Computed values

crystal; space group; theory; elastic shear modulus [GPa]; E [GPa]
CoBe4; I4/m; r2SCAN; 119; 285
ThMnSi2; Cmcm; r2SCAN; 73; 176
FeCo5; P-3m1; r2SCAN; 109; 278
CuGeAsS; R3m; r2SCAN+rVV10; 40; 102
Sr2GaGeP; P21/m; r2SCAN+rVV10; 24; 59
In2V2O7; C2/m; r2SCAN+U+rVV10; 48; 130
Nb3Al2N; P4132; r2SCAN; 123; 309
C14 Laves phase Mg2Cu3Si; -; r2SCAN; 73; 180